crystal & space group & case & theory & remark & result & experimental value \\
\hline
WBi$_2$O$_6$ & Aea2 & - & r2SCAN & - & spontaneous polarization 73.3 μC/cm2; switching energy barrier ΔE (upper limit) 28.7 meV atom⁻¹; polar well depth ΔE per atom (upper bound) 28.7 meV atom⁻¹; intrinsic coercive field E$_c$ (upper bound) 7.0 MV/cm; excess energy of the non-polar reference phase over the polar crystal 28.7 meV atom⁻¹ & WBi2O6 (Pca21): spontaneous polarisation = 42 μC/cm² \\
CdSnSbP & Cc & - & HSE06+SOC & - & intrinsic Seebeck coefficient along the direction of highest electrical conductivity at 300 K -417 μV K⁻¹; intrinsic Seebeck coefficient along the direction of highest electrical conductivity at 600 K -271 μV K⁻¹; intrinsic Seebeck coefficient along the direction of highest electrical conductivity at 900 K -190 μV K⁻¹; intrinsic Seebeck coefficient along the second most conductive axis at 300 K -723 μV K⁻¹; intrinsic Seebeck coefficient along the second most conductive axis at 600 K -365 μV K⁻¹; intrinsic Seebeck coefficient along the second most conductive axis at 900 K -245 μV K⁻¹ & - \\
Te & R-3 & hole carriers & r²SCAN+SOC & The undoped crystal's own electrons and holes change the coefficient by 10 μV/K or more up to 10¹⁸ per cm³ at 600 K and up to 10²⁰ at 900 K, and the second set's often at heavier doping and lower temperature too. Those values hang on the gap, and on giving electrons and holes the same relaxation time. r2SCAN usually makes a gap too narrow. HSE06 gives these bands a gap of 0.77 eV & 900 K Seebeck coefficient when doped to 1e+18 carriers per cubic centimeter 60 μV K⁻¹; 900 K Seebeck coefficient when doped to 1e+19 carriers per cubic centimeter 217 μV K⁻¹; 900 K Seebeck coefficient when doped to 1e+20 carriers per cubic centimeter 324 μV K⁻¹; 900 K Seebeck coefficient when doped to 1e+21 carriers per cubic centimeter 146 μV K⁻¹ & - \\
PbSO4 & Pnma & electrons & HSE06+SOC & - & 900 K Seebeck coefficient when doped to 1e+18 carriers per cubic centimeter -792 μV K⁻¹; 900 K Seebeck coefficient when doped to 1e+19 carriers per cubic centimeter -594 μV K⁻¹; 900 K Seebeck coefficient when doped to 1e+20 carriers per cubic centimeter -395 μV K⁻¹; 900 K Seebeck coefficient when doped to 1e+21 carriers per cubic centimeter -200 μV K⁻¹ & - \\
VO2 & P4/ncc & - & r²SCAN+U & - & upper limit of the phonon spectrum 931 cm⁻¹; average phonon frequency ⟨ω⟩ 408 cm⁻¹; Θ$_D$ from the first moment of the phonon DOS 782 K; largest gap in the vibrational density of states (VDOS) 73 cm⁻¹; ZPE 75.8 meV atom⁻¹; specific isochoric heat capacity c$_v$ at T = 298 K 0.652 J g⁻¹ K⁻¹ & VO2 (phase not stated): Debye temperature = 750 K (150 to 300 K, calorimetric, heat capacity) \\
UCa$_2$Li$_3$Se$_6$ & C2/m & - & r2SCAN & - & specific isochoric heat capacity c$_v$ at T = 298 K 0.350 J g⁻¹ K⁻¹ & - \\
C$_6$H$_5$O$_3$PSn & Cc & n-type carriers & HSE06+SOC & - & 900 K Seebeck coefficient when doped to 1e+18 carriers per cubic centimeter -768 μV K⁻¹; 900 K Seebeck coefficient when doped to 1e+19 carriers per cubic centimeter -570 μV K⁻¹; 900 K Seebeck coefficient when doped to 1e+20 carriers per cubic centimeter -371 μV K⁻¹; 900 K Seebeck coefficient when doped to 1e+21 carriers per cubic centimeter -170 μV K⁻¹ & - \\
In$_6$Ba$_4$O$_{13}$ & Iba2 & - & HSE06 & - & clamped-ion dielectric permittivity ε(∞) 4.04; refractive index 2.01; refractive index anisotropy (Δn) 0.047; below-gap reflectance 0.113; clamped-ion polarisability 43.6 Å³ per formula unit & - \\
PtCaTeO$_6$ & P312 & - & r2SCAN & without LO-TO splitting & ω$_{max}$(Γ) 678 cm⁻¹ & - \\
SnP$_2$S$_6$ & R3 & - & r²SCAN+rVV10 and r²SCAN & - & max. longitudinal piezo coefficient e 0.09 C/m2; highest longitudinal piezoelectric charge constant d 1.1 pC/N; maximum shear piezoelectric charge constant 9.5 pC/N; hydrostatic piezoelectric strain coefficient (magnitude) 0.5 pC/N; largest longitudinal open-circuit electric field per unit uniaxial stress 14.4 mV m/N; largest squared electromechanical coupling coefficient for thickness vibration 0.1 % & - \\
WZrBaO$_6$ & P-31c & hole carriers & HSE06+SOC & - & 900 K Seebeck coefficient when doped to 1e+18 carriers per cubic centimeter 737 μV K⁻¹; 900 K Seebeck coefficient when doped to 1e+19 carriers per cubic centimeter 539 μV K⁻¹; 900 K Seebeck coefficient when doped to 1e+20 carriers per cubic centimeter 344 μV K⁻¹; 900 K Seebeck coefficient when doped to 1e+21 carriers per cubic centimeter 170 μV K⁻¹ & - \\
PbCuSm & P6$_3$mc & - & r2SCAN & - & electron-phonon coupling strength 0.09; proportion of the total e-ph coupling strength λ carried by the three lowest-lying branches 21 %; superconducting T$_c$ without 4f moments 0.00 K; anisotropic superconducting T$_c$ neglecting 4f magnetic moments 0.00 K; renormalized Sommerfeld coefficient γ$_0$(1 + λ$_{ep}$) 1.0 mJ/(K² mol of formula units); electronic density of states N(E$_F$) for both spin directions 0.13 per eV per atom & - \\
V$_2$Cr$_4$O$_9$ & P-3c1 & temperature: 600 K & r²SCAN+U & - & wavenumber below which modes carry 50% of the heat in a polycrystal with 100 nm grains 125 cm⁻¹; wavenumber below which modes carry 90% of the heat in a polycrystal with 100 nm grains 280 cm⁻¹ & - \\
AlSmO$_3$ & Pnma & temperature: 600 K & r2SCAN & - & frequency at which the normalised accumulated lattice thermal conductivity reaches 50% 74 cm⁻¹; frequency at which the normalised accumulated lattice thermal conductivity reaches 90% 501 cm⁻¹ & - \\
AcTiAsO2 & Cmcm & at 600 K & r2SCAN & - & wavenumber below which modes carry 50% of the heat in a polycrystal with 100 nm grains 81 cm⁻¹; wavenumber below which modes carry 90% of the heat in a polycrystal with 100 nm grains 347 cm⁻¹ & - \\
AlPtLaO$_6$ & P312 & temperature: 300 K & r2SCAN & - & wavenumber below which modes carry 50% of the heat in a polycrystal with 100 nm grains 67 cm⁻¹; wavenumber below which modes carry 90% of the heat in a polycrystal with 100 nm grains 201 cm⁻¹ & - \\